[PBEsol ΔSCF on r2SCAN+rVV10 geometries] clean RuAl(110), F atom (in C4F3; bonded to C; F-C 1.34 Å) of reacted hexafluorobutadiene (split into 3 × F (on Al and Ru) and C4F3 (on Al and Ru)), 1.00 nm⁻² coverage (remark: its lab check passed, but had no case like this; other products may be lower): F 1s binding energy (referenced to the Fermi level, calibrated to one measured line) = 686.26 eV
[r2SCAN + spin-orbit coupling] lutetium monosilicide (LuSi) in #63 (remark: not checked against measurements): electron-phonon coupling constant λ = 0.275, a-axis transport EPC constant = 0.291, transport electron-phonon coupling constant λtr along b = 0.279, λtr along the c axis = 0.331, logarithmic mean phonon energy, ω_log = 19.6 meV
[PBEsol ΔSCF on r2SCAN+rVV10 geometries] clean NiAl(110), N atom (bonded to H and 2 C, and to Al of the surface) of intact adsorbed HNMe2, 1.08 nm⁻² coverage (remark: its lab check passed, but had no case like this): N 1s binding energy (referenced to the Fermi level, calibrated to one measured line) = 400.37 eV
[ωB97M(2) with measured sublimation enthalpies] the reaction MoI4(g) + 4/3 SiH3CH3(g) → Mo(s) + 4/3 SiI3CH3(g) + 2 H2(g) (remark: the same calculation in ωB97M-V missed its lab check): ΔH_rxn(298 K) = -2.53 eV
[PBEsol ΔSCF on HSE06 geometries] HfO2/SiO2 on Si0.75Ge0.25(001) strained to Si, mean line of the regular O atoms inside the amorphous HfO2 in a stack (remark: one small model of the interface; the alloy is an ordered stand-in; includes this model's interface dipole): ΔBE(O 1s) vs. the interior mean of the a-SiO2 on the channel's top surface = -1.31 eV
[DD-PBE0] self-trapped hole center in the peroxide configuration (q = +2) in a-InGaZnO4 (quench rate 270 K ps⁻¹) (remark: a learned potential made the glass; not checked against measurements, and a related check on crystals missed): (+2/0) transition level standard deviation over sites at the upper edge of the valence band = 0.08 eV, standard deviation of the (+2/0) charge transition level above the VBM, across sites at the top of the valence band = 0.15 eV
[RPBE ΔSCF on r2SCAN+rVV10 geometries] pristine Ir(111), surface Ir atom (bonded to 9 Ir, and to Mg of the adsorbate; level with the adsorbate-free surface's top heavy atom; one of 2 alike) beside intact adsorbed MgCp2, 0.98 nm⁻² coverage (remark: its lab check passed, but had no case like this; partly dissociated, with a bond stretched by over 18%): Ir 4f7/2 binding energy (referenced to the Fermi level, calibrated to one measured line) = 60.27 eV, Ir 4f7/2 BE shift from the substrate signal = -0.54 eV
[transition-state theory on optB88-vdW//r2SCAN+rVV10] amorphous SiO2 surface bearing 4.1 OH groups per nm², reaction O-H* + Ru(EtCp)2 → O-Ru(EtCp)* + EtCpH (Ru(EtCp)2 = bis(ethylcyclopentadienyl)ruthenium) at a full inhibitor layer of butylphosphonic acid (bound by BuPO3H2 + OH* → PC4H10O3* + H2O; 3.4 per nm²), A = 1.45 nm², P = 10 Pa (remark: not checked against measurements; from a constrained structure, not a true saddle; one patch of a glass that a learned potential made; the slab has a lower form; with estimated vibrations): log k (base 10, k in s⁻¹) for the surface reaction from the adsorbed state at 250 °C = -62.5
[DFT-HSE06] beta-silicon nitride, Si vacancy (VSi), charge 0, spin 1, about Cs symmetry, nucleus: N with 1 N at 1.50 Å and 2 Si at 1.73 to 1.77 Å, part of the defect, 3.86 Å from the atom with the most spin: smallest-magnitude principal value of the ¹⁴N hyperfine tensor = -0.06 MHz, nitrogen-14 hyperfine interaction tensor eigenvalue with the middle absolute value = -0.24 MHz, largest-magnitude principal component of the nitrogen-14 hyperfine interaction = -0.26 MHz, core-polarization correction to the ¹⁴N Fermi-contact hyperfine coupling = 0.00 MHz
[DFT-r2SCAN] Si2ON2 in Cmc21, Re on Si's site: Bader charge on Re for defect charge state q = +2 = 2.41 e, Bader charge on Re for defect charge state q = +1 = 2.19 e, Bader charge on Re for defect charge state q = 0 = 1.85 e, Bader charge on Re for defect charge state q = -2 = 1.47 e, Bader charge on Re for defect charge state q = -3 = 0.95 e, Bader charge on Re for defect charge state q = -4 = 0.72 e
[ωB97M-V//ωB97X-D3(BJ)] gas-phase reaction e + CClI3 → CClI2 + I⁺ + 2e: 0 K thermochemical threshold energy = 11.87 eV
[DFT-PBEsol] TiO2 (rutile), (101) film, in-plane strain 50% of that for full clamping to SnO2, space group P1 (remark: not checked against measurements): deformation energy vs. the unstressed lattice = 33.4 meV per formula unit, average biaxial stress (+ tensile, − compressive) = 6.7 GPa, in-plane film strain due to the basal lattice mismatch (positive if tensile) = 1.91 %, c-parameter misfit strain imposed on the film plane (+ tensile, − compressive) = 4.63 %
[transition-state theory on ωB97M-V//r2SCAN+rVV10] amorphous Al2O3 surface bearing 7.2 OH groups per nm², trichloro(propyl)silane adsorbed, in-plane cell area 1.11 nm² (remark: not checked against measurements; includes a surface proton's move; one patch of a glass that a learned potential made; the slab has a lower form): Arrhenius activation energy of molecular desorption at 250 °C = 0.92 eV, lg(k_des/s⁻¹), molecular desorption, T = 150 °C = 7.6, lg(k_des/s⁻¹), molecular desorption, T = 250 °C = 9.7, lg(k_des/s⁻¹), molecular desorption, T = 350 °C = 11.1, lg(k_des/s⁻¹), molecular desorption, T = 450 °C = 12.1
[DFT-r2SCAN] a-InGaZnO (In:Ga:Zn = 4:2:3), In atom (bonded to 6 O at 2.16 to 2.25 Å), defect-free quenched configuration #6 (remark: such values missed their lab check, which had only other elements; a learned potential made the glass): ¹¹⁵In NMR quadrupolar coupling parameter C_Q = -141 MHz, asymmetry parameter η of the electric field gradient tensor = 0.39
[HSE06 on r2SCAN geometries] a-InGaZnO (In:Ga:Zn = 2:1:2), O atom (bonded to 3 In and 1 Zn; 3.94 Å from the defect) at an O vacancy (charge 0; the missing O was bonded to 3 In; nearest metals In at 1.8 Å, In at 1.9 Å, In at 2.5 Å, In at 3.2 Å and Zn at 3.5 Å) (remark: such values missed their lab check; a learned potential made the glass): ¹⁷O C_Q = -2.67 MHz
[PBE0-D4//rev-vdW-DF2] gaseous ZrC8H24N4 in the saturated vapor over solid Zr2(NMe2)8, C2/c molecular solid, 2 f.u. in each primitive cell, hypothetical packing borrowed from the analogous hafnium compound (remark: the same calculation in rev-vdW-DF2 missed its lab check on differences between like compounds; melting and decomposition are ignored; this method overstates metal-organics' vapor pressures, on average over tenfold; a very soft mode may overstate the entropy and pressure): mole fraction at the temperature giving a vapor pressure of 1 Torr = 1